Computed values

Compound; Symmetry; Case; Method; Remark; Result
ordered Cs₀.₅RbKLi₀.₅Bi; R3̄m; -; hybrid DFT (HSE06); -; CBM effective mass 0.12 m₀
Cs₂TlMnCl₆; Fm3̄m; -; PET-OMat-S (machine-learned potential); -; incompressibility 18 GPa
Ti₃IrO; I4/mcm; -; HISS; -; DOS near E_F (about ±0.4 eV) 0.430 states/eV per atom
Ba₂ZnIn₃Ga₄; P4̄m2; neutral In-site vacancy (4-fold site), 30-atom host supercell, chemical potentials taken from the elemental phases; DFT (PBEsol); -; formation enthalpy 1.18 eV
(0001)-oriented rhombohedral Po surface; -; d_slab = 12.6 Å; SG4; doubtful; DOS near E_F (about ±0.2 eV) 0.794 states/eV per atom
Y₅PtTe₄; I4/mmm; -; DFT (r2SCAN); doubtful; DOS near E_F (about ±0.2 eV) 0.588 states/eV per atom
CaCoO; P4₂/mmc; -; hybrid DFT (HSE06); doubtful: the run may have ended in a false, metastable or unconverged electronic or spin state; "DOS near E_F (about ±0.4 eV) 0.169 states/eV per atom; spin polarization near E_F -71.08 %; maximum local spin moment 1.419 Bohr magnetons"
Sc8As3PSe4; R-3m; Cl substituting for Se (site 1 of 2), 1 in 8; rVV10; doubtful: it includes the strain energy of another functional's geometry; substitution energy E_sub 0.22 eV
Cr3Rh5; Amm2; -; r²SCAN+rVV10; -; ΔH_f -0.05 eV atom⁻¹
YNbIr2Sb2; Pmn21; (100) surface, 8.9 Å film; DFT (LDA); doubtful: it includes the strain energy of another functional's geometry; surface energy γ 1.77 J/m²
(101̄0)-oriented Nb₄V₂Mo₃ surface; P3̄m1; d_slab = 11.6 Å; DFT (PBEsol); -; work function 3.94 eV
Ca₃Mg₄Y₂; -; (0001)-cut slab, ≈10-Å-thick layer, indices in the ordered crystal's lattice basis; SCAN+rVV10; -; work function 2.68 eV
(101̄0)-oriented Tl₂ZrF₆ surface; P3̄m1; d_slab = 21.0 Å; DFT (PBEsol); -; EA 2.26 eV
Ru₂PtGa₃; Cmmm; -; DFT (PBEsol); -; DOS near E_F (about ±0.2 eV) 0.238 states/eV per atom
(100)-oriented NaNpCO₅ surface; Pmn2₁; d_slab = 4.9 Å; HISS; -; net magnetization 0.25 μB per atom
(100)-oriented GdScSi surface; I4/mmm; d_slab = 4.2 Å; DFT (r2SCAN); doubtful: it includes the strain energy of another functional's geometry; surface energy γ 1.22 J/m²
HfTiMoCo; F4̄3m; -; hybrid DFT (HSE06); -; "DOS near E_F (about ±0.2 eV) 0.433 states/eV per atom; average electron speed at the Fermi level 5.810 10⁵ m/s"
CaCo₄In₆; I4̄2m; -; PBEsol+DMFT; -; "largest long-lived d-shell local moment in the paramagnetic state 0.601 Bohr magnetons; largest equal-time local magnetic moment of any d shell 1.506 Bohr magnetons; quasiparticle mass enhancement factor m*/m_b 1.857"
Ti₃SiO₈; Pm; substitutional Hf impurity at the Ti site (site 3 of 3), 1 of 6 replaced; DFT (r2SCAN); -; substitution energy E_sub -0.87 eV
Fe₃RuGa₂; P1; -; DFT (PBEsol); doubtful: it relaxed to a cell whose proportions differ from the given one's by over 8%; "DOS near E_F (about ±0.4 eV) 0.897 states/eV per atom; spin polarization near E_F -26.76 %; maximum local spin moment 2.485 Bohr magnetons; formation energy referenced to the Cmcm phases of Fe₂Ga and Ru₂Ga 37.16 meV/atom"
(101̄0)-oriented BaZrO₃ surface; R3̄c; d_slab = 3.4 Å; DFT (r2SCAN); -; EA 1.49 eV
Ca₂AgIn₈; P4/mmm; -; DFT (r2SCAN); -; "lattice parameter along the a axis 4.808 Å; c 12.02 Å"
MoAl₁₂; Im3̄; substitutional W impurity at the Mo site, 1 of 4 replaced; DFT (PBEsol); doubtful; DOS near E_F (about ±0.4 eV) 0.321 states/eV per atom
ordered Cd₀.₂₅Zn₀.₂₅Hg₀.₅S₀.₂₅Te₀.₇₅; Amm2; -; Stillinger-Weber (force field); -; "transverse wave speed c_T in a polycrystalline solid 1.662 km/s; θ_D^el 178.4 K"
HfOsP; P31m; -; DFT (r2SCAN); -; DOS near E_F (about ±0.4 eV) 0.427 states/eV per atom
AgAt; F-43m; -; HLE17; -; calculated E_gap 1.91 eV
Cu₂CoIrS₄; Pm; -; DFT (r2SCAN); -; calculated E_gap 0.73 eV
ordered Sn₀.₆Ge₀.₁Si₀.₃; R3m; neutral Sn-on-Si antisite (next to 1 Ge and 3 Si), 30-atom simulation cell; DFT (r2SCAN); -; "mean outward relaxation of the nearest neighbours around the defect 0.180 Å; maximum host-atom displacement Δr_max 0.184 Å"
Ba4CaF10; I4/m; -; DFT (r2SCAN); -; calculated minimum direct band gap 7.404 eV
Cs3RbAg2Bi2; Pm; -; hybrid DFT (HSE06); -; ΔH_f -0.39 eV atom⁻¹
(112̄0)-oriented Ag₃Cu surface; P6̄m2; d_slab = 4.2 Å; r²SCAN+D4; -; surface energy γ 1.33 J/m²
LaPdCuSn2; P21/m; (010) surface, 8.9 Å film; DFT (PBEsol); -; DOS near E_F (about ±0.2 eV) 0.639 states/eV per atom